formula, symmetry, case, functional, remark, "equilibrium activation energy for diffusion by the Mo vacancy mechanism, relative to its most stable site (Mo-rich limit) [eV]", "equilibrium Ea for Mo-vacancy-assisted diffusion from the ground-state site, P-rich [eV]"
MoP, P-6m2, "dissolved Y, rich limits set by the pure elements or spontaneous vacancies, ignoring other compounds", PBEsol on r²SCAN geometries, the same calculation in r2SCAN missed its lab check; this route is in doubt, 6.33, 4.81